Computed values

crystal & symmetry & system & functional & remark & result \\
\hline
YMoN$_{3}$ (yttrium molybdenum nitride) & C2/c & gap: HSE06, wavelength: 633, pitch: 285, height: 316 & an index that was given by hand & with an index that was given by hand & flat-lens zone efficiency η under 633 nm illumination 66 %; 633 nm refractive index (RI) of the film 2.60; k (film, λ = 633 nm) 0.00 \\
h-barium metatitanate & - & - & Meep, on r2SCAN with the gap of HSE06 & - & flat-lens zone efficiency η under 633 nm illumination 43.7 % \\
SiS2 & Fdd2 & - & Meep, on r2SCAN with the gap of HSE06 & - & flat-lens zone efficiency η under 633 nm illumination 41.9 % \\
Ge4 O10 Zr1 & P$\bar{1}$ & - & Meep, on r2SCAN with the gap of HSE06 & - & flat-lens zone efficiency η under 633 nm illumination 25.3 % \\
BiInTa$_{2}$O$_{8}$ (bismuth indium tantalum oxide) & P$\bar{1}$ & - & Meep, on r2SCAN+rVV10 with the gap of HSE06 & - & flat-lens zone efficiency η under 633 nm illumination 43.7 % \\